Tin incorporated on the antimony sublattice in Cu3SbTe4 (space group #31) (1 in 4) was studied in DFT (r2SCAN), where its substitutional energy equals -0.80 eV.
Silver incorporated on the thallium sublattice (site 2 of 2) in TlAuSb (space group #33) (1 in 8) was studied in DFT (PBEsol), where its substitutional energy equals 0.68 eV.
Within hybrid DFT (HSE06), Mg substituting for Mn in theta-MnN (space group I4/mmm) (1 in 16) is found to have a substitutional energy of -0.97 eV.
Within hybrid DFT (HSE06), mercury incorporated on the aluminum sublattice (next to 6 Ni) in AlCuNiZr (space group #164) (1 in 8) is found to have a substitutional energy of 1.74 eV.
Within WC, ruthenium incorporated on the tungsten sublattice in D019 Ir3W (1 in 6) (remark: doubtful: it includes the strain energy of another functional's geometry) is found to have a substitutional energy of 1.66 eV.
Within DFT (PBEsol), Re substituting for Co in hcp Co (space group P63/mmc) (1 in 36) is found to have a substitutional energy of 0.35 eV.
Within MACE-MPA-0 (machine-learned potential), zirconium incorporated on the scandium sublattice in Mn4TiSc (space group #216) (1 in 4) is found to have a substitutional energy of -0.08 eV.
Within DFT (r2SCAN), Sb substituting for Ge in In2SnGeTe4 (space group P2/m) (1 in 4) is found to have a substitutional energy of -0.10 eV.
Silicon incorporated on the antimony sublattice (next to 3 Al, 1 In and 2 Sb) in AlIn2Sb3 (space group #1) (1 in 18) was studied in DFT (r2SCAN) (remark: doubtful: it includes the strain energy of another functional's geometry), where its substitutional energy equals 0.78 eV.
Ga substituting for Sn in Hf4SnC2Bi (space group P-6m2) (1 in 4) was studied in PET-OMat-S (machine-learned potential), where its substitutional energy equals 0.05 eV.
Within MACE-MPA-0 (machine-learned potential), scandium incorporated on the titanium sublattice in C11b PdTi2 (1 in 18) is found to have a substitutional energy of 0.26 eV.
Within DFT (PBEsol), scandium incorporated on the titanium sublattice in Ga2TiZr2 (space group #12) (1 in 7) is found to have a substitutional energy of 0.07 eV.
Tl substituting for Cd in AgCuCdGeSe4 (space group I-4) (1 in 4) was studied in DFT (r2SCAN), where its substitutional energy equals 1.08 eV.
Within rSCAN, lead incorporated on the silicon sublattice (site 8 of 10) in SnGeSi10 (space group #25) (1 in 20) (remark: doubtful: it includes the strain energy of another functional's geometry) is found to have a substitutional energy of 1.13 eV.
Phosphorus incorporated on the selenium sublattice (next to 3 Cu and 1 Ta) in ordered Cu3Ta0.5Nb0.5Se4 (space group #119) (1 in 16) was studied in hybrid DFT (HSE06), where its substitutional energy equals 2.06 eV.
Within MACE-MPA-0 (machine-learned potential), O substituting for N (site 2 of 8) in In3GaAl4N8 (space group P3m1) (1 in 32) is found to have a substitutional energy of -2.19 eV.
Within PET-MAD-S 1.6 (machine-learned potential), phosphorus incorporated on the nitrogen sublattice (site 1 of 3) in TaLaMg2N4 (space group #31) (1 in 16) is found to have a substitutional energy of 1.19 eV.
Within DFT (r2SCAN), mercury incorporated on the gold sublattice in AuPd (space group #166) (1 in 16) (remark: doubtful) is found to have a substitutional energy of -0.21 eV.
Mn substituting for Fe in FeAl6 (space group Cmcm) (1 in 4) was studied in DFT (PBEsol), where its substitutional energy equals 0.12 eV.
Copper incorporated on the manganese sublattice (site 2 of 3) in Al4Mn5Ta (space group #123) (1 in 20) was studied in DFT (r2SCAN) (remark: doubtful: the cells may be in different spin or electronic states, so their differences needn't come from the stated change), where its substitutional energy equals -0.32 eV.
Mg substituting for Cr (4-fold site) in Ca2Cr2O5 (space group Cm) (1 in 8) was studied in DFT (PBEsol) (remark: not the ground state; doubtful: it relaxed to a cell whose proportions differ from the given one's by over 8%), where its substitutional energy equals -2.74 eV.
Within DFT (PBEsol), germanium incorporated on the arsenic sublattice (7-fold site) in CaAs2 (space group #62) (1 in 16) is found to have a substitutional energy of 0.54 eV.
Silver incorporated on the magnesium sublattice in Sn2BeMgAs4 (space group #82) (1 in 4) was studied in MACE-MPA-0 (machine-learned potential), where its substitutional energy equals 1.37 eV.
Platinum incorporated on the gold sublattice (next to 3 Au) in CuAu3La2 (space group #25) (1 in 12) was studied in WC (remark: doubtful: it includes the strain energy of another functional's geometry), where its substitutional energy equals -0.30 eV.
Germanium incorporated on the silicon sublattice (10-fold site) in AuCo2Si4 (space group #166) (1 in 16) was studied in r2SCAN-L (remark: doubtful: it includes the strain energy of another functional's geometry), where its substitutional energy equals 0.72 eV.
Mercury incorporated on the indium sublattice (site 3 of 5) in In5N3P2 (space group #8) (1 in 15) was studied in BEEF-vdW, where its substitutional energy equals 1.33 eV.
Chromium incorporated on the aluminum sublattice in AlMn2B2 MAB phase (1 in 5) was studied in r2SCAN+rVV10 (remark: doubtful: it includes the strain energy of another functional's geometry), where its substitutional energy equals 0.85 eV.
Within DFT (r2SCAN), Pd substituting for Ru in Ca2RuIr3Si4 (space group P-4m2) (1 in 4) is found to have a substitutional energy of -0.22 eV.
Within r2SCAN+SOC, lead incorporated on the copper sublattice (site 1 of 2) in ordered CuIn0.5Al0.5O2 (space group #51) (1 in 8) (remark: doubtful: it includes the strain energy of another functional's geometry) is found to have a substitutional energy of 1.31 eV.
Ni substituting for Pt (4-fold site) in Sr2RuPt3Ge4 (space group P-4m2) (1 in 9) was studied in DFT (r2SCAN), where its substitutional energy equals 1.16 eV.
Within DFT-LDA, indium incorporated on the aluminum sublattice (site 1 of 3) in Al3AuNi4 (space group #123) (1 in 12) (remark: doubtful: it includes the strain energy of another functional's geometry) is found to have a substitutional energy of 1.86 eV.
Within DFT (PBEsol), selenium incorporated on the arsenic sublattice (site 3 of 4) in Al2InAs2Sb (space group #156) (1 in 12) (remark: doubtful) is found to have a substitutional energy of 0.22 eV.